First-principles data

According to r2SCAN, the (041) surface of Zn₂AlSiPSe₄ (space group C222, No. 21) has an E_surf of 0.6 J m-2.
At the r2SCAN level, the (331) surface of Ni₆RuZn (space group Fm3̄m, No. 225) shows an E_surf of 2.4 J m-2.
According to r2SCAN, the (211) surface of La₃Y₂Al₃O₁₂ (space group Ia3̄d, No. 230) (remark: may be polar) has an E_surf of 1.7 J m-2.
At the r2SCAN level, the (110) surface of HfZrO₄ (space group P2₁2₁2₁, No. 19) shows an E_surf of 1.6 J m-2.